Formula & Functional & Remark & Result \\
\hline
rhombohedral Ba$_3$P$_2$O$_8$ (0001) deposited on hexagonal WS$_2$ (0001) & r2SCAN+rVV10 & - & interfacial work of separation 0.331 J/m^2; shortest nearest-neighbour distance across the interface 3.50 Å; interface dipole potential step ΔV -0.530 eV \\
P63/mmc NiAs(10-10) on Aem2 Bi2TeO5(100) & r2SCAN+rVV10 & this method failed a lab check: work of separation & interfacial work of separation 0.351 J/m^2 \\
monoclinic ZrS$_3$ (001) deposited on tetragonal OsAl$_2$ (101) & r2SCAN+rVV10 & - & interfacial work of separation 1.75 J/m^2; shortest nearest-neighbour distance across the interface 2.23 Å; interface dipole potential step ΔV 0.366 eV \\
orthorhombic V$_2$B$_3$ (010) deposited on orthorhombic Ni$_2$Si (001) & r2SCAN+rVV10 & - & interfacial work of separation 4.82 J/m^2; shortest nearest-neighbour distance across the interface 2.08 Å; contact potential difference Φ(V$_2$B$_3$) − Φ(Ni$_2$Si) -0.648 eV \\
hexagonal Mg (0001) deposited on cubic VTc (111) & r2SCAN+rVV10 & - & interfacial work of separation 2.91 J/m^2; shortest nearest-neighbour distance across the interface 2.65 Å; contact potential difference Φ(Mg) − Φ(VTc) -0.293 eV \\
hexagonal SrAgP (0001) deposited on trigonal HfSe$_2$ (0001) & r2SCAN+rVV10 & - & interfacial work of separation 0.907 J/m^2; shortest nearest-neighbour distance across the interface 2.89 Å; interface dipole potential step ΔV -3.15 eV \\
Fm-3m ThSe(100) on Im-3m W(100) & r2SCAN+rVV10 & - & interfacial work of separation 2.67 J/m^2; shortest nearest-neighbour distance across the interface 2.57 Å; contact potential difference Φ(ThSe) − Φ(W) -1.74 eV \\
cubic HfN (100) deposited on cubic GeTe (100) & r2SCAN+rVV10 & this method failed a lab check: work of separation & interfacial work of separation 1.41 J/m^2 \\
hexagonal ZrB$_2$ (10$\bar{1}$1) deposited on hexagonal HfB$_2$ (10$\bar{1}$1) & r2SCAN+rVV10 & - & interfacial work of separation 6.59 J/m^2; shortest nearest-neighbour distance across the interface 1.82 Å; contact potential difference Φ(ZrB$_2$) − Φ(HfB$_2$) -0.246 eV \\
P4/mmm FeNi(100) on Cmcm YGe(010) & r2SCAN+rVV10 & - & interfacial work of separation 3.25 J/m^2; shortest nearest-neighbour distance across the interface 2.24 Å; contact potential difference Φ(FeNi) − Φ(YGe) 0.0587 eV \\
cubic Ta (110) deposited on hexagonal InN (10$\bar{1}$0) & r2SCAN+rVV10 & this method failed a lab check: work of separation & interfacial work of separation 3.92 J/m^2 \\
rhombohedral As (0001) deposited on hexagonal WS$_2$ (0001) & r2SCAN+rVV10 & this method failed a lab check: work of separation & interfacial work of separation 0.296 J/m^2 \\